Compound; System; Functional; Remark; Result
an adlayer of atomic N on Co/Si-terminated CoSi2(110); 1.21 nm² cell; harmonic free energies on optB88-vdW//rev-vdW-DF2; "not checked against measurements; rough, and ignores reactions"; "equilibrium coverage (300 °C, under 10 Pa of N2) 0.0 per nm²; equilibrium coverage (400 °C, under 10 Pa of N2) 0.0 per nm²"
adsorbed CO on the (111) surface of platinum; in-plane cell area 1.29 nm²; harmonic free energies on r²SCAN+rVV10//rev-vdW-DF2; rough, and ignores reactions; "equilibrium coverage (200 °C, under 10 Pa of CO) 9.3 per nm²; equilibrium coverage (300 °C, under 10 Pa of CO) 9.3 per nm²; equilibrium coverage (400 °C, under 10 Pa of CO) 7.0 per nm²"
NH₃ adlayer on the Al-terminated RuAl(100) surface; in-plane cell area 1.07 nm²; harmonic free energies on RPBE//rev-vdW-DF2; "not checked against measurements; rough, and ignores reactions"; "equilibrium coverage (200 °C, under 10 Pa of NH3) 0.0 per nm²; equilibrium coverage (300 °C, under 10 Pa of NH3) 0.0 per nm²; equilibrium coverage (400 °C, under 10 Pa of NH3) 0.0 per nm²"
an adlayer of NH3 on Ir(211); 1.09 nm² cell; harmonic free energies on RPBE//rev-vdW-DF2; rough, and ignores reactions; "equilibrium coverage (200 °C, under 10 Pa of NH3) 0.0 per nm²; equilibrium coverage (300 °C, under 10 Pa of NH3) 0.0 per nm²; equilibrium coverage (400 °C, under 10 Pa of NH3) 0.0 per nm²"
Mo₅Si₃(110)-Si surface carrying an atomic Cl adlayer; in-plane cell area 1.01 nm²; harmonic free energies on optB88-vdW//rev-vdW-DF2; "not checked against measurements; rough, and ignores reactions"; "equilibrium coverage (200 °C, under 10 Pa of Cl2) 9.0 per nm²; equilibrium coverage (300 °C, under 10 Pa of Cl2) 9.0 per nm²; equilibrium coverage (400 °C, under 10 Pa of Cl2) 9.0 per nm²"
an adlayer of atomic F on Cu(111); 0.9 nm² cell; harmonic free energies on r²SCAN+rVV10//rev-vdW-DF2; "rough, and ignores reactions; a lower bound, as no denser layer was counted"; "equilibrium coverage (200 °C, under 10 Pa of F2) 17.7 per nm²; equilibrium coverage (300 °C, under 10 Pa of F2) 17.7 per nm²; equilibrium coverage (400 °C, under 10 Pa of F2) 17.7 per nm²"
Br/HfSi(210) (atomic adlayer, Si-terminated substrate, b < c < a); in-plane cell area 1.07 nm²; harmonic free energies on RPBE//rev-vdW-DF2; "not checked against measurements; rough, and ignores reactions"; "equilibrium coverage (200 °C, under 10 Pa of Br2) 6.5 per nm²; equilibrium coverage (300 °C, under 10 Pa of Br2) 6.5 per nm²; equilibrium coverage (400 °C, under 10 Pa of Br2) 6.5 per nm²"
NH₃ overlayer on Ti₅Si₃(0001) with both Si and Ti exposed; in-plane cell area 1.44 nm²; harmonic free energies on rev-vdW-DF2; "not checked against measurements; rough, and ignores reactions"; "equilibrium coverage (200 °C, under 10 Pa of NH3) 0.7 per nm²; equilibrium coverage (300 °C, under 10 Pa of NH3) 0.0 per nm²; equilibrium coverage (400 °C, under 10 Pa of NH3) 0.0 per nm²"
adsorbed layer of Cl atoms on Hf/N-terminated HfN(100); in-plane cell area 1.03 nm²; harmonic free energies on RPBE//rev-vdW-DF2; "not checked against measurements; rough, and ignores reactions"; "equilibrium coverage (200 °C, under 10 Pa of Cl2) 8.8 per nm²; equilibrium coverage (300 °C, under 10 Pa of Cl2) 8.8 per nm²; equilibrium coverage (400 °C, under 10 Pa of Cl2) 8.8 per nm²"
NiAl(100)-Al surface carrying an atomic N adlayer; in-plane cell area 1.0 nm²; harmonic free energies on optB88-vdW//rev-vdW-DF2; "not checked against measurements; rough, and ignores reactions; a lower bound, as no denser layer was counted"; "equilibrium coverage (200 °C, under 10 Pa of N2) 12.1 per nm²; equilibrium coverage (300 °C, under 10 Pa of N2) 12.1 per nm²; equilibrium coverage (400 °C, under 10 Pa of N2) 12.1 per nm²"
an adlayer of atomic Br on Si-terminated ZrSi2(021) (axes c < a < b); 0.92 nm² cell; harmonic free energies on rev-vdW-DF2; "not checked against measurements; rough, and ignores reactions; a lower bound, as no denser layer was counted"; "equilibrium coverage (200 °C, under 10 Pa of Br2) 9.8 per nm²; equilibrium coverage (300 °C, under 10 Pa of Br2) 9.8 per nm²; equilibrium coverage (400 °C, under 10 Pa of Br2) 9.8 per nm²"